Calculated properties

Ge29S71 glass by r2SCAN+rVV10 (remark: a learned potential made the glass) => mean Z*_Ge 2.44 e, mean Z*_S -1.00 e
Si0.67Al0.33OxNy glass (N/(N+O) = 0.39) by r2SCAN+rVV10 (remark: a learned potential made the glass) => mean Z*_Al 2.80 e, mean Z*_N -2.19 e, mean Z*_O -1.88 e, mean Z*_Si 3.21 e
Ta0.71Ge0.05Te0.24O2.355 glass by r2SCAN+rVV10 (remark: a learned potential made the glass) => mean Z*_Ge 4.13 e, mean Z*_O -2.40 e, mean Z*_Ta 6.20 e, mean Z*_Te 4.42 e
Si0.4Al0.31Hf0.29OxNy glass (N/(N+O) = 0.39) by r2SCAN+rVV10 (remark: a learned potential made the glass) => mean Z*_Al 2.85 e, mean Z*_Hf 4.52 e, mean Z*_N -2.51 e, mean Z*_O -2.14 e, mean Z*_Si 3.31 e
Al0.5Nb0.5O2 glass by r2SCAN+rVV10 (remark: a learned potential made the glass) => mean Z*_Al 3.16 e, mean Z*_Nb 5.42 e, mean Z*_O -2.14 e
B–N–H glass (57 at.% B, 38 at.% N and 5 at.% H, density 3.420 g/cm³) by r2SCAN+rVV10 (remark: a learned potential made the glass; the glass is under strong stress) => mean Z*_B 1.42 e, mean Z*_H -0.07 e, mean Z*_N -2.13 e
Te0.5Si0.25Se0.25 glass by r2SCAN+rVV10 (remark: a learned potential made the glass) => mean Z*_Se -1.42 e, mean Z*_Si 2.16 e, mean Z*_Te -0.39 e
amorphous Al58Si35Ba7 oxynitride with 40% N by r2SCAN+rVV10 (remark: a learned potential made the glass) => mean Z*_Al 2.69 e, mean Z*_Ba 2.71 e, mean Z*_N -2.26 e, mean Z*_O -1.95 e, mean Z*_Si 3.10 e
Sn0.47Zn0.39In0.08Ge0.06O1.57 glass by r2SCAN+rVV10 (remark: a learned potential made the glass) => mean Z*_Ge 3.60 e, mean Z*_In 3.35 e, mean Z*_O -2.05 e, mean Z*_Sn 3.99 e, mean Z*_Zn 2.19 e
Al0.49Si0.32Hf0.19OxNy glass (N/(N+O) = 0.2) by r2SCAN+rVV10 (remark: a learned potential made the glass) => mean Z*_Al 2.84 e, mean Z*_Hf 4.39 e, mean Z*_N -2.35 e, mean Z*_O -1.99 e, mean Z*_Si 3.26 e
B–C–N–H glass (46 at.% B, 15 at.% C, 10 at.% N and 29 at.% H, density 1.851 g/cm³) by r2SCAN+rVV10 (remark: a learned potential made the glass) => mean Z*_B 0.84 e, mean Z*_C -1.19 e, mean Z*_H -0.05 e, mean Z*_N -2.04 e
Si0.8Al0.2OxNy glass (N/(N+O) = 0.71) by r2SCAN+rVV10 (remark: a learned potential made the glass) => mean Z*_Al 2.81 e, mean Z*_N -2.36 e, mean Z*_O -2.01 e, mean Z*_Si 3.25 e